{"formula": "VSe2", "sg": "R-3m", "case": "keeping the TaSe2 lattice", "xc": "rVV10", "average nearest-neighbour interatomic distance [Å]": 2.549, "V-site bond length averaged over the 6 nearest neighbours [Å]": 2.549}
{"formula": "WZr3Si3Ge", "sg": "Pm", "case": "keeping the WTi3Si3Ge lattice", "xc": "DFT-PBEsol", "average nearest-neighbour interatomic distance [Å]": 2.585, "Zr-site bond length averaged over the 12 nearest neighbours [Å]": 2.781}